{"formula": "one H sitting in an O vacancy of amorphous In-Zn oxide having In:Zn = 5:1", "case": "averaged over sites", "xc": "DD-PBE0", "remark": "a learned potential made the glass; not checked against measurements", "reaction energy (eV/H) for vacancy filling from gaseous H2, empty q = +2, filled q = +1, Fermi level pinned at the CBM, negative = favorable [eV]": -0.28, "reaction energy (eV/H) for vacancy filling from gaseous H2, empty q = 0, filled q = +1, Fermi level pinned at the CBM, negative = favorable [eV]": -0.60}
{"formula": "a-SiO2 (4.1 OH/nm²)", "case": "reaction O-H* + Mo(C6H6)2 → O-Mo(C6H6)(C6H6·H)* at a full inhibitor layer of (dimethylamino)trimethylsilane (bound by SiMe3(NMe2) + H* → SiC3H9* + C2H7N; 2.8 per nm²), in-plane cell area 1.45 nm², pressure of the gas 10 Pa", "xc": "transition-state theory on ωB97M-V//r²SCAN+rVV10", "remark": "not checked against measurements; a spectator ligand has slipped on or left its metal; a structure isn't fully relaxed; one patch of a glass that a learned potential made; the product can fall back, so it assumes a further step that takes 1 s; the slab has a lower form; with estimated vibrations", "lg(r_net / s⁻¹) per site, competing pathways excluded, T = 150 °C": -35.8, "lg(r_net / s⁻¹) per site, competing pathways excluded, T = 250 °C": -31.6, "lg(r_net / s⁻¹) per site, competing pathways excluded, T = 350 °C": -28.8}
{"formula": "a Ge dangling bond (backed by two Ge and one O) near the interface of Al2O3 on Ge(001)", "case": "0.8 Å into the Ge from interface 1, the upper (001) face of Ge against Al2O3", "xc": "hybrid DFT (HSE06)", "remark": "one site in one model", "total spin magnetic moment (q = -1) [Bohr magnetons]": 0.00, "length of the shortest bond formed by the Ge atom, with O, charge state -1 [Å]": 2.01, "intrinsic atomic orbital (IAO) partial charge of Ge in charge state -1 [e]": 0.19}
{"formula": "clean (100)-oriented TiN surface", "case": "reaction [C5H7O2]* + MoOCl4 → Cl* + [C5H7O2]MoOCl3* at a full inhibitor layer of acetylacetone (enol) (bound by Hacac → C5H7O2* + ½ H2; 3.4 per nm²), cell footprint 1.78 nm²", "xc": "optB88-vdW//r²SCAN+rVV10", "remark": "not checked against measurements; the top may be a constrained point on the way into the layer", "TS energy relative to separated reactants [eV]": -0.04}
{"formula": "appearance of O⁺ from gaseous CoOBr2 under electron impact (co-products: CoBr2 + 2 e⁻)", "xc": "CCSD(T)//ωB97X-D3(BJ)", "remark": "not checked against measurements; a large triples correction", "thermochemical onset at 0 K [eV]": 15.60}
{"formula": "β-Si3N4(0001) with surface densities of 6.0 nm⁻² for NH2 and 6.0 nm⁻² for NH", "case": "band of the rock of CH3 bonded to Si (the 2nd highest in wavenumber of 3 such; one mode per cell) at the reacting site after the step N-H* + SiMe3Cl → N-SiMe2Cl* + CH4, cell covering 1.5 square nanometres", "xc": "rev-vdW-DF2", "remark": "such values missed their lab check in r2SCAN+rVV10; the product may have lower forms", "ω_harm [cm-1]": 745}
{"formula": "Sc-doped wurtzite AlN with Sc on 20.8% of cation sites", "case": "fully relaxed, single Al38Sc10N48 SQS", "xc": "DFT-PBEsol", "longitudinal bulk acoustic wave velocity along the c axis, open circuit [km s⁻¹]": 9.33}
{"formula": "Hf0.5Zr0.5O2:Ca (Pca2₁, 3.12% cation-site substitution, 1.56% of O sites vacant for charge balance)", "case": "(001)-oriented film, ε = -1% (biaxial), one Zr16Hf15CaO63 special quasirandom structure, monodomain, x1 along the long cell axis, x3 along P referenced to fluorite", "xc": "r²SCAN+rVV10", "remark": "not checked against measurements", "stress-form piezoelectric constant (e33) [C/m²]": -1.10, "stress-form piezoelectric constant (e31) [C/m²]": -0.85, "stress-form piezoelectric constant (e32) [C/m²]": -1.64, "stress-form piezoelectric constant (e15) [C/m²]": -0.08, "stress-form piezoelectric constant (e24) [C/m²]": 0.71}
{"formula": "gaseous TeCl3", "case": "name: tellurium trichloride", "xc": "binary-encounter-Bethe (BEB) theory on Hartree-Fock orbitals with an ωB97M-V threshold", "remark": "not checked against measurements", "total cross section for ionization by electron impact at 10 eV [Å²]": 0.0613, "total cross section for ionization by electron impact at 12 eV [Å²]": 0.351, "total cross section for ionization by electron impact at 15 eV [Å²]": 1.91, "total cross section for ionization by electron impact at 20 eV [Å²]": 5.37, "total cross section for ionization by electron impact at 30 eV [Å²]": 9.75, "total cross section for ionization by electron impact at 50 eV [Å²]": 13.1}
{"formula": "gas-phase reaction Ga(NEtMe)3 → Ga(NHMe)(NEtMe)2 + C2H4", "xc": "CCSD(T)//PBE0-D3(BJ)", "remark": "not checked against measurements", "Δ‡H at 298 K (one step) [kJ/mol]": 266.6}
{"formula": "Si", "case": "H_i–C_i pair, spin state with total moment 1 μB for defect charge 0 and 0 μB for defect charge -1", "xc": "HISS", "mass-weighted structural difference ΔQ = (Σ mi ΔR_i²)^½ between charge states 0 and -1 [amu^½ Å]": 2.43, "max. atomic displacement, 0/-1 [Å]": 0.34}
{"formula": "zinc blende Ge0.5Si0.5", "sg": "F-43m", "case": "Ru_Si, ordered model, charge q = 0, n_def = 1×10²⁰ cm⁻³", "xc": "PBEsol (partly with r²SCAN force constants) + T-matrix and Boltzmann transport", "remark": "the same calculation in r2SCAN missed its lab check; from a small supercell, whose images affect the defect strongly; the real, disordered material conducts heat much less well", "mean phonon-defect scattering rate τ⁻¹ at a frequency of 0.5 THz [ns⁻¹]": 0.020, "mean phonon-defect scattering rate τ⁻¹ at a frequency of 1 THz [ns⁻¹]": 0.44, "mean phonon-defect scattering rate τ⁻¹ at a frequency of 1.5 THz [ns⁻¹]": 5.1, "mean phonon-defect scattering rate τ⁻¹ at a frequency of 2 THz [ns⁻¹]": 140, "mean phonon-defect scattering rate τ⁻¹ at a frequency of 3 THz [ns⁻¹]": 62, "mean phonon-defect scattering rate τ⁻¹ at a frequency of 4 THz [ns⁻¹]": 61}
{"formula": "InGaZnO4 in a low-density amorphous state at 5.24 g/cm³", "case": "O atom (bonded to 1 In, 1 Ga and 1 Zn; 3.54 Å from the defect) at an O vacancy holding one H (charge -1; as H on metal; the missing O was bonded to 2 Ga and 2 Zn; nearest metals Ga at 1.8 Å, Zn at 2.5 Å, Ga at 2.9 Å, In at 3.3 Å and Zn at 3.5 Å)", "xc": "HSE06 on r²SCAN geometries", "remark": "such values missed their lab check; a learned potential made the glass; it may ionize in a larger cell; metals trap two of the electrons, and in HSE06 such forms are almost never as stable as charge +1; includes a lasting rearrangement of the glass", "NQCC C_Q for ¹⁷O [MHz]": 4.63}
{"formula": "gas-phase reaction B(NEtMe)3 + H2O → B(NEtMe)2(OH) + HNEtMe", "xc": "ωB97M(2)//PBE0-D3(BJ)", "remark": "not checked against measurements; the barrier from the reactants' complex may be much higher", "HTS − ΣH(separated reactants) at 298 K, one step [kJ/mol]": 102.8}
{"formula": "gas-phase ion-pair formation e⁻ + AlMe(acac) → AlMe⁺ + acac⁻ + e⁻", "case": "acac: acetylacetonato", "xc": "B2GP-PLYP-D3(BJ)//ωB97X-D3(BJ)", "remark": "not checked against measurements", "thermochemical onset at 0 K [eV]": 9.04}
{"formula": "isolated neutral Sc–Bi diatomic system", "case": "lowest-energy state found, classical scattering from the repulsive branch, Bi incident on Sc at rest, as a function of laboratory energy", "xc": "scalar-relativistic r²SCAN", "remark": "not checked against measurements", "nuclear stopping cross-section Sn(E) at E = 565 eV [eV Å²]": 845, "nuclear stopping cross-section Sn(E) at E = 1695 eV [eV Å²]": 1530, "nuclear stopping cross-section Sn(E) at E = 5649 eV [eV Å²]": 2710, "nuclear stopping cross-section Sn(E) at E = 16946 eV [eV Å²]": 4260}